First-principles data

ZrCo3B2 in P6/mmm, (20-21) surface plane | r2SCAN | surface energy per unit area: 2.79 J/m²
Zr2Ga3 in Fdd2, (101) surface plane | r²SCAN+rVV10 | surface energy per unit area: 1.95 J/m²
Y8RhPd8Bi7 in F-43m, (100) surface plane | r2SCAN | surface energy per unit area: 0.99 J/m²
MnFeGa in P63/mmc, (10-12) surface | r2SCAN | surface energy per unit area: 1.59 J/m²
C6N4 in P21/c, (10-2) surface | r²SCAN+rVV10 | surface energy per unit area: 0.11 J/m²
ThGe2 in Cmmm, (101) surface plane | r²SCAN+rVV10 | surface energy per unit area: 1.29 J/m²
Rb2CrO4 in Pnma, (010) surface plane, non-spin-polarized | r²SCAN+rVV10 | surface energy per unit area: 0.39 J/m²
KCaPt6B2 in P6/mmm, (10-11) surface | r²SCAN+rVV10 | surface energy per unit area: 1.54 J/m²
anti-Th3P4-type Y4Sb3, (310) surface plane | r2SCAN | surface energy per unit area: 0.89 J/m²
HfNb2B4 in Immm, (114) surface plane | r2SCAN | surface energy per unit area: 3.24 J/m²
CaCd2Se2S in Cmc21, (100) surface plane | r²SCAN+rVV10 | surface energy per unit area: 0.45 J/m²
B2 TiFe, (221) surface plane, non-spin-polarized | r2SCAN | surface energy per unit area: 3.25 J/m²